First-principles data

Within r2SCAN+rVV10, a free-standing (011) film of 8 cation layers cut from polar orthorhombic (Pca21) HfO2 (polar axis c, at +3% biaxial strain, bare, faces named by its polarization as cut) (remark: this method missed its lab check; the film left that phase as it relaxed, and what it became depends on the search) is found to have an interlayer relaxation between cation layers 1 and 2 relative to the bulk (numbered from the positive polar surface) of -40.6 %, an interlayer relaxation between cation layers 2 and 3 relative to the bulk (numbered from the positive polar surface) of 44.9 %, an interlayer relaxation between cation layers 3 and 4 relative to the bulk (numbered from the positive polar surface) of -33.2 %, an interlayer relaxation between cation layers 4 and 5 relative to the bulk (numbered from the positive polar surface) of 40.2 %, an interlayer relaxation between cation layers 5 and 6 relative to the bulk (numbered from the positive polar surface) of -33.2 % and an interlayer relaxation between cation layers 6 and 7 relative to the bulk (numbered from the positive polar surface) of 44.9 %. Within harmonic transition-state theory on r2SCAN+rVV10//rev-vdW-DF2, hydrogen transfer from adsorbed COOH to the N-terminated ε-TaN(10-11) surface to form adsorbed CO2 (remark: the same calculation in rev-vdW-DF2 missed its lab check on barriers) is found to have a log10 of the rate constant of the forward reaction in s⁻¹ at 200 °C of 10.5, a log10 of the rate constant of the forward reaction in s⁻¹ at 300 °C of 10.9, a log10 of the rate constant of the forward reaction in s⁻¹ at 400 °C of 11.2 and a log10(k_rev/s⁻¹) at 300 °C, per site at unit coverages of -0.5. A Si-on-Hf antisite in HfSiO4 [I41/amd, no. 141] (charge -1, spin 1/2, about C1 symmetry, nucleus: O with 1 Si at 1.59 Å and 1 Hf at 2.08 Å, 2.7 Å from the atom with the most spin) was studied in DD-PBE0 on HSE06 geometries, where its isotropic hyperfine interaction with the oxygen-17 nucleus equals -55.9 MHz, its anisotropic ¹⁷O hyperfine coupling constant b (A∥ = a + 2b) equals -5.04 MHz, its ¹⁷O NQCC equals -2.67 MHz and its Voronoi spin population of the atom equals 0.049 electrons. A surface Ru atom (bonded to 9 Ru, and to O of the adsorbate; 1.2 Å below the adsorbate-free surface's top heavy atom) beside intact adsorbed acetone on Ru(0001)-p(2×2)-O (θ = 1/4, hcp sites) (at a coverage of 0.99/nm²) was studied in r2SCAN on r2SCAN+rVV10 geometries, where its ground-state QTAIM charge of Ru equals 0.18 e and its final-state partial charge on Ru from Bader analysis, including the charge of the core hole equals -0.12 e. the B–V pair (neutral atoms, isolated) (lowest electronic state found, relative to the separated-atom limit) was studied in scalar-relativistic ωB97M-V (remark: not checked against measurements), where its interaction energy at a separation of 1.4 Å equals 0.578 eV, its interaction energy at a separation of 1.5 Å equals -0.421 eV and its interaction energy at a separation of 1.6 Å equals -0.922 eV. Within optB88-vdW//rev-vdW-DF2, the reaction Ir(EtCp)* + O* → Ir(cyclo[C(CHCH3)CHCHCHCH])* + OH* on Ir(111) (remark: this method puts whole depositions too far uphill) is found to have a reaction energy at infinite separation of the adsorbed species of 0.48 eV. Within PBE0-D3(BJ), the gas-phase reaction Mo(EtCp)(CO)2(NO) → Mo(CO)2(NO) + EtCp is found to have a min. d(Mo-C) to the dissociating ligand, reactant structure of 2.351 Å, an upper end of the range of Mo–C distances to the leaving ligand in the optimized reactant structure of 2.375 Å, an overall Wiberg-Mayer bond order between the leaving ligand and the rest of the complex of 1.09, a QTAIM charge of the leaving ligand in the reactant of -0.36 e and a De (frozen fragment geometries) of 552 kJ/mol. Within transition-state theory on optB88-vdW//r2SCAN+rVV10, MoOCl4 adsorbed on a full inhibitor layer of bis(dimethylamino)dimethylsilane (bound by SiMe2(NMe2)2 + H* → SiC4H12N* + C2H7N; 2.1 per nm²), less one molecule per cell, on a-SiO2 with a surface OH coverage of 4.1 per nm² (1.45 nm² surface unit cell, gas-phase pressure of 10 Pa) (remark: not checked against measurements; one patch of a glass that a learned potential made; the adsorbed precursor is ionized, so this holds only at about one per cell; the reference layer relaxed to a lower form; the slab has a lower form; with estimated vibrations) is found to have a log10 θ_mol,eq (fractional, non-reactive) at 400 °C of -6.2. gaseous Ge(vinyl)3 (name: trivinylgermanium) was studied in ωB97M-V//ωB97X-D3(BJ) (remark: not checked against measurements), where its vertical ionization potential equals 6.83 eV, its adiabatic ionization energy equals 6.07 eV, its electron affinity at the fixed neutral geometry equals 0.91 eV, its adiabatic EA equals 1.66 eV and its anion VDE equals 2.21 eV. Br on the N site in GaN (+2 charge state, 1 × 10²⁰ defects per cm³, excluding phonon scattering by free carriers) was studied in PBEsol (partly with r2SCAN force constants) + T-matrix and Boltzmann transport (remark: the same calculation in r2SCAN missed its lab check on dopants that give free carriers), where its average mass-only phonon-defect scattering rate at 1 THz equals 0.045 ns⁻¹, its average mass-only phonon-defect scattering rate at 1.5 THz equals 0.24 ns⁻¹, its average mass-only phonon-defect scattering rate at 2 THz equals 0.87 ns⁻¹, its average mass-only phonon-defect scattering rate at 3 THz equals 6.7 ns⁻¹, its average mass-only phonon-defect scattering rate at 4 THz equals 32 ns⁻¹ and its average mass-only phonon-defect scattering rate at 6 THz equals 12 ns⁻¹. Within HSE06 on r2SCAN geometries, a Ga atom (bonded to 4 O; 3.91 Å from the defect) at an O vacancy holding one H (charge -1; as H on metal; the missing O was bonded to 2 In, 1 Ga and 1 Zn; nearest metals Ga at 1.8 Å, Zn at 1.9 Å, In at 2.3 Å, In at 3.5 Å and In at 3.6 Å) in amorphous InGaZnO4 (cooled at 270 K/ps) (remark: such values missed their lab check; a learned potential made the glass; metals trap two of the electrons, and in HSE06 such forms are almost never as stable as charge +1; includes a lasting rearrangement of the glass) is found to have a quadrupole interaction constant C_Q of the ⁷¹Ga nucleus of 18.5 MHz. the dissociation of GaHBr2 into GaBr2 and H in the gas phase was studied in B2GP-PLYP-D3(BJ)//ωB97X-D3(BJ) (remark: not checked against measurements), where its BDE at 0 K equals 3.09 eV. Al(N(CH3)2)3(ad) + TiCl4(ad) → Al(N(CH3)2)3Cl(ad) + TiCl3(ad) on γ-TiAl(110) (Al-terminated) was studied in optB88-vdW//rev-vdW-DF2 (remark: the same calculation in rev-vdW-DF2 missed its lab check), where its barrier height from the separately adsorbed reactants equals 0.98 eV. anion dissociation (Ta(SiH3)Cl4⁻ → Ta(SiH3)Cl3⁻ + Cl, gas phase) was studied in ωB97M-V//ωB97X-D3(BJ) (remark: not checked against measurements), where its 0 K dissociation energy equals 4.19 eV. Within r²SCAN, vacancy-mediated Ti diffusion on the Rh sublattice in Rh (path: the lowest for long-range travel) (remark: a rival form or path lies close; the same calculation in PBEsol missed its lab check) is found to have a ΔP_min, lowest principal value of the transition-state elastic dipole tensor less the orientational average of the ground-state one (P > 0 for expansion) of 0.4 eV, a ΔP2 (ΔP1 ≤ ΔP2 ≤ ΔP3), principal values of the saddle-point elastic dipole minus the orientation-averaged ground-state dipole, positive = expansive of 1.5 eV and a largest principal value of the saddle-point elastic dipole tensor relative to the orientationally averaged ground-state dipole tensor (positive for lattice expansion) of 12.0 eV. MoO2Br2 bound to the (001) face of β-Mo2N terminated by both molybdenum and nitrogen was studied in rev-vdW-DF2, where its shortest Mo_ads–Mo_surf distance equals 2.72 Å, its d_min(Br–Mo), adsorbate Br to surface Mo equals 2.62 Å, its d_min(O–Mo), adsorbate O to surface Mo equals 1.98 Å, its length of the Mo–Br bond in the adsorbed state equals 2.69 Å and its length of the longest Mo-O bond within the adsorbed species equals 1.85 Å.